initially clean Al(100) after adsorption of 9.4 O atoms per nm², reaction O(g) → O(surface), 1.27 nm² cell by rev-vdW-DF2//r2SCAN+rVV10 (remark: r2SCAN+rVV10 missed its lab check; a rebuilt layer, which a real surface needn't reach) -> mean reaction energy between zero coverage and this coverage -7.89 eV
silicon (111) surface, fully hydrogen-terminated with one H per top Si atom, after adsorbing 3.5 HF per nm², reaction HF(g) → HF(surface, split or whole), 1.15 nm² cell by RPBE//r2SCAN+rVV10 (remark: r2SCAN+rVV10 missed its lab check on metals; a rebuilt layer, which a real surface needn't reach) -> mean reaction energy between zero coverage and this coverage -0.79 eV, mean energy of reaction for raising the coverage from 2.6 per nm² to this value -0.87 eV
rearranged form of bare monoclinic HfO2(001), after adsorbing 0.9 HF per nm², reaction HF(g) → HF(surface, split or whole), 1.05 nm² cell by RPA@PBEsol//r2SCAN+rVV10 (remark: not checked against measurements) -> mean reaction energy between zero coverage and this coverage -2.66 eV
initially clean Cu(110) after adsorption of 8.4 Br atoms per nm², reaction HBr(g) → Br(surface) + 1/2 H2(g), 0.72 nm² cell by rev-vdW-DF2//r2SCAN+rVV10 (remark: r2SCAN+rVV10 missed its lab check) -> mean reaction energy between zero coverage and this coverage -1.33 eV
Br-substituted m-ZrO2(-111), initially bare, with 0.8 O per nm² removed and 2 Br added for each, reaction O(surface) + Br2(g) → 2 Br(surface) + 1/2 O2(g), 1.33 nm² cell by rev-vdW-DF2//r2SCAN+rVV10 (remark: not checked against measurements) -> mean reaction energy between zero coverage and this coverage -0.63 eV
rearranged form of amorphous Si3N4 with NH2 and NH, after replacing 2.6 NH2 per nm² by F, reaction NH2(surface) + 1/2 F2(g) → F(surface) + 1/2 N2(g) + H2(g), 1.16 nm² cell by r2SCAN+rVV10 (remark: not checked against measurements; its edge-sharing tetrahedra may be unusually reactive; one patch of a glass that a learned potential made) -> mean reaction energy between zero coverage and this coverage -2.81 eV
RuAl(110) surface carrying 12.0 adsorbed bromine atoms per nm², with no adsorbates beforehand, reaction Br(g) → Br(surface), 1.00 nm² cell by r2SCAN+rVV10 (remark: this method missed its lab check; a rebuilt layer, which a real surface needn't reach; r2SCAN+rVV10's magnetism here may be an artefact) -> mean reaction energy between zero coverage and this coverage -2.98 eV
initially bare AlN(10-10), after adsorbing 2.2 HBr per nm², reaction HBr(g) → HBr(surface, split or whole), 0.93 nm² cell by RPBE//r2SCAN+rVV10 (remark: not checked against measurements) -> mean reaction energy between zero coverage and this coverage -3.03 eV, mean energy of reaction for raising the coverage from 1.1 per nm² to this value -3.19 eV
initially bare Mo(110), after adsorbing 1.2 N per nm², reaction N(g) → N(surface), 0.84 nm² cell by rev-vdW-DF2//r2SCAN+rVV10 (remark: r2SCAN+rVV10 missed its lab check) -> mean reaction energy between zero coverage and this coverage -6.85 eV
initially bare amorphous Al2O3, after adsorbing 2.7 HF per nm², reaction HF(g) → HF(surface, split or whole), 1.11 nm² cell by HSE06//r2SCAN+rVV10 (remark: not checked against measurements; a rebuilt layer, which a real surface needn't reach; one patch of a glass that a learned potential made) -> mean reaction energy between zero coverage and this coverage -2.17 eV, mean energy of reaction for raising the coverage from 0.9 per nm² to this value -1.98 eV
reconstructed, F-bearing fluorinated wurtzite ZnO(10-10) after substitution of F for O (3.0 O sites per nm², 2 F per site), reaction O(surface) + 2 HF(g) → 2 F(surface) + H2O(g), 1.34 nm² cell by RPBE//r2SCAN+rVV10 (remark: not checked against measurements; a rebuilt layer, which a real surface needn't reach) -> mean reaction energy between zero coverage and this coverage -0.76 eV, mean energy of reaction for raising the coverage from 2.2 per nm² to this value -0.56 eV